First-principles data

* amorphous HfO2, reaction Hf-O + NH3 → Hf-NH2 + H-O of one molecule with one Hf-O bond, at one 2.25 Å bond picked as typical, with the attacked Hf bonded to 6 O, and the leaving O to 3 Hf at angles of 106° and 140° to the bond: PBE0-D3(BJ) on r²SCAN+rVV10 geometries (remark: a learned potential made the glass) calculated electronic gap of the cell at k = 0 before the gas molecule enters 6.44 eV, calculated E_g (supercell, Γ, pre-reaction complex) 6.28 eV
* a-SiCN:H with 39 at.% H (modeled as Si36N22C28H54), reaction Si-N + CH3OH → Si-OCH3 + H-N of one molecule with one Si-N bond, at one 1.75 Å bond picked for a low transition state, with the attacked Si bonded to 1 H and 3 N, and the leaving N to 3 Si at angles of 113° and 122° to the bond: PBE0-D3(BJ) on r²SCAN+rVV10 geometries (remark: the glass is a bond-switching model) calculated electronic gap of the cell at k = 0 before the gas molecule enters 5.49 eV, calculated E_g (supercell, Γ, pre-reaction complex) 5.57 eV, calculated Γ-point band gap of the product supercell 5.57 eV
* non-crystalline SiBCN with 8 atom % H (represented by Si28B24N54C8H10), reaction B-C + NH3 → B-NH2 + H-C of one molecule with one B-C bond, at one 1.72 Å bond picked for a low transition state, with the attacked B bonded to 1 N and 2 C, and the leaving C to 4 B at angles of 87°, 109° and 119° to the bond: r²SCAN+rVV10 (remark: the glass is a bond-switching model; this glass's gap and easiest reactions may be those of defects) calculated electronic gap of the cell at k = 0 before the gas molecule enters 2.25 eV, calculated E_g (supercell, Γ, pre-reaction complex) 2.16 eV, calculated transition-state band gap at Γ 1.78 eV, calculated Γ-point band gap of the product supercell 2.14 eV
* SiO2 (amorphous, low density), reaction Si-O + H2O → Si-OH + H-O of one molecule with one Si-O bond, at one 1.63 Å bond picked as typical, with the attacked Si bonded to 4 O, and the leaving O to 2 Si at an angle of 136° to the bond: PBE0-D3(BJ) on r²SCAN+rVV10 geometries (remark: the glass is a bond-switching model) calculated electronic gap of the cell at k = 0 before the gas molecule enters 8.32 eV, calculated E_g (supercell, Γ, pre-reaction complex) 8.03 eV, calculated transition-state band gap at Γ 7.85 eV, calculated Γ-point band gap of the product supercell 8.15 eV
* Si2N2O in non-crystalline form, reaction Si-O + HF → Si-F + H-O of one molecule with one Si-O bond, at one 1.61 Å bond picked as typical, with the attacked Si bonded to 3 O and 1 N, and the leaving O to 2 Si at an angle of 122° to the bond: PBE0-D3(BJ) on r²SCAN+rVV10 geometries (remark: a learned potential made the glass; the attacked bond doesn't fully break) calculated Γ-point band gap of the product supercell 5.98 eV
* amorphous phosphosilicate with a 1:8 phosphorus-to-silicon atom ratio (represented by Si32P4O74), reaction P=O + NH3 → P(NH2)-OH of one molecule with one P=O bond, at one 1.45 Å bond picked for a low transition state and for a low product, with the attacked P bonded to 4 O, and the double bond's O to 1 P: PBE0-D3(BJ) on r²SCAN+rVV10 geometries (remark: the glass is a bond-switching model) calculated electronic gap of the cell at k = 0 before the gas molecule enters 7.79 eV, calculated E_g (supercell, Γ, pre-reaction complex) 7.24 eV, calculated transition-state band gap at Γ 7.11 eV, calculated Γ-point band gap of the product supercell 7.45 eV
* methyl-terminated OSG (SiCOH) with Me/Si ≈ 0.67 (Si27C18O45H54 cell), reaction Si-O + H2S → Si-SH + H-O of one molecule with one Si-O bond, at one 1.63 Å bond picked as typical, with the attacked Si bonded to 3 O and 1 C, and the leaving O to 2 Si at an angle of 148° to the bond: PBE0-D3(BJ) on r²SCAN+rVV10 geometries (remark: the glass is a bond-switching model) calculated electronic gap of the cell at k = 0 before the gas molecule enters 7.88 eV, calculated E_g (supercell, Γ, pre-reaction complex) 6.71 eV, calculated transition-state band gap at Γ 6.26 eV, calculated Γ-point band gap of the product supercell 6.61 eV
* Zr2Al2O7 in non-crystalline form, reaction Zr-O + H2O → Zr-OH + H-O of one molecule with one Zr-O bond, at one 2.18 Å bond picked for a low transition state, with the attacked Zr bonded to 6 O, and the leaving O to 3 Zr at angles of 104° and 133° to the bond: PBE0-D3(BJ) on r²SCAN+rVV10 geometries (remark: a learned potential made the glass; the attacked bond doesn't fully break) calculated Γ-point band gap of the product supercell 5.88 eV